Calculated properties

With r2SCAN+D3(BJ), we obtain for a neutral vacancy on the As sublattice (V_As) in Mo2P3As in No. 8 (36 atoms per supercell) a density of electronic states g(E) within roughly 0.4 eV on either side of the Fermi level of 0.299 states/eV per atom.

With HSE06, we obtain for Cd substituting for Ir in Cr3Ir in Pm-3n (1 in 8) a density of electronic states g(E) within roughly 0.4 eV on either side of the Fermi level of 0.730 states/eV per atom.

Calculations on Al substituting for Sn (next to 3 S and 3 Te) in Pb4Sn2S3Te3 in P3m1 (1 in 6) with r²SCAN yield a lattice parameter a of 4.398 Å, a lattice constant c of 21.27 Å, an average distance from the impurity site to the 6 nearest atoms of 2.729 Å and an atomic volume change ΔΩ/Ω0 of -0.396 %.

With PET-OMAD-S (machine-learned potential), we obtain for neutral N in an interstitial position (N_i) in Ti2NbAl9 in No. 71 (36 atoms per supercell, pure elements as reference) a formation enthalpy of -0.81 eV.

With r²SCAN, we obtain for a neutral vacancy on the Mg sublattice (V_Mg) in MgAuCu2 in No. 123 (32 atoms per supercell, pure elements as reference) a formation enthalpy of 1.60 eV.

With LDA, we obtain for a 2D form of TaSe2H in No. 160 (1L nanosheet) a VBM depth below vacuum of 6.23 eV.

Calculations on Ta5NbC6 in No. 164 with HSEsol yield a density of electronic states g(E) within roughly 0.4 eV on either side of the Fermi level of 0.244 states/eV per atom.

Calculations on Cd3HgGe2Te8 in C2 with PET-MAD-S 1.6 (machine-learned potential) yield a compression modulus of 25 GPa.

With HSE06+D3(BJ), we obtain for a 2D form of TiGeTe4 in No. 36 (1L nanosheet) (remark: doubtful: it includes the strain energy of another functional's geometry) an E_form of -0.28 eV atom⁻¹.

With TASK, we obtain for a (010) slab of LiO3 in No. 44 (12.4 Å thick) a calculated band gap of 0.00 eV.

Calculations on Rh4Ni in No. 12 with r²SCAN (remark: doubtful) yield an average volume per atom of 13.2 Å3/atom.

Calculations on Ga5PAs3Sb in R3m with PBEsol yield a lowest ω_opt(Γ) (< 0 if imaginary) of 37.82 1/cm.

With r²SCAN, we obtain for As incorporated on the Bi sublattice (As_Bi) (site 1 of 3) in La6SbBi5 in No. 12 (substitution level 1/15) a density of electronic states g(E) within roughly 0.4 eV on either side of the Fermi level of 0.133 states/eV per atom.

Calculations on the (101) surface of Pt2Ni3Al5 in P4/mmm (11.6 Å film) with BEEF-vdW (remark: doubtful: it includes the strain energy of another functional's geometry) yield a specific surface energy of 2.03 J/m2.

Calculations on a (100) slab of InAl2NP2 in No. 119 (5.6 Å thick) with HISS yield a calculated band gap of 0.92 eV.

Calculations on a (110) slab of CaPtAl4 in No. 63 (12.1 Å thick) with PBEsol (remark: doubtful: the cells may differ in a second way, such as a distortion that only some of them made, so their differences needn't come from the stated change) yield a work function of 3.67 eV.

Calculations on Fe2TlS2 in I4/mmm with PBEsol yield a density of electronic states g(E) within roughly 0.4 eV on either side of the Fermi level of 0.440 states/eV per atom.

Calculations on Zr incorporated on the Ca sublattice (Zr_Ca) in CaMgY2Au4 in No. 166 (substitution level 1/4) with PBEsol yield a ΔE_sub of 0.46 eV.

Calculations on a (11-20) slab of InGa3P3As in No. 160 (5.9 Å thick) with HISS (remark: doubtful: it includes the strain energy of another functional's geometry) yield a specific surface energy of 0.82 J/m2.

With evGW0@r2SCAN, we obtain for H incorporated on the O sublattice (H_O) (site 3 of 4) in CaAl2O4 in No. 11 (x_H = 6.25%) a calculated width of the largest electronic gap close to EF of 5.355 eV.

Calculations on a neutral vacancy on the La sublattice (V_La) (site 1 of 5) in MgLa12In3 in No. 123 (32 atoms per supercell, pure elements as reference) with PBEsol yield a formation enthalpy of 1.10 eV.

With HISS, we obtain for a (11-20) slab of Hf6CN2 in No. 162 (11.1 Å thick) a density of electronic states g(E) within roughly 0.2 eV on either side of the Fermi level of 0.557 states/eV per atom.

Calculations on Ti substituting for Mo in scheelite-type SrMoO4 in I41/a (1 in 4) with r²SCAN (remark: doubtful) yield a maximum local spin moment of 0.697 μB.

With rVV10, we obtain for TiSe2 in C2/m a density of electronic states g(E) within roughly 0.4 eV on either side of the Fermi level of 0.377 states/eV per atom.

Calculations on AlB2-type ZrB2 with MS1 yield a density of electronic states g(E) within roughly 0.4 eV on either side of the Fermi level of 0.102 states/eV per atom.

Calculations on a (001) slab of theta-Al2O3 (10.9 Å thick) with rigid-ion Morse (force field) yield a specific surface energy of 2.45 J/m2. In the lab, Al2O3 (phase not stated) shows a mean surface energy of 0.905 J/m² (face).

With PBEsol, we obtain for La6BiSb3Te2 in No. 2 a density of electronic states g(E) within roughly 0.4 eV on either side of the Fermi level of 0.387 states/eV per atom.

With PET-MAD-S 1.6 (machine-learned potential), we obtain for a (100) slab of Ra2TeF2 in No. 139 (6.6 Å thick) a specific surface energy of 0.77 J/m2.

With r²SCAN, we obtain for Se incorporated on the Si sublattice (Se_Si) in tetragonal SiS2 in No. 122 (substitution level 1/8) a ΔE_sub of 4.32 eV.

Calculations on TiVMn2S8 in No. 2 with PET-OMat-S (machine-learned potential) (remark: doubtful: it includes the strain energy of another functional's geometry) yield an E_form of -0.80 eV atom⁻¹.

Calculations on S incorporated on the Te sublattice (S_Te) (site 2 of 3) in Zn2SeTe in No. 8 (substitution level 1/9) with r2SCANh yield a calculated width of the largest electronic gap close to EF of 1.998 eV and a calculated gap between the highest occupied and lowest unoccupied levels of 1.998 eV. Experimentally, undoped ZnSe0.5Te0.5 (alloy, F-43m) has a band gap of 2.12 eV.

With WC, we obtain for a (11-20) slab of TiCrC in No. 160 (8.9 Å thick) a calculated band gap of 0.00 eV.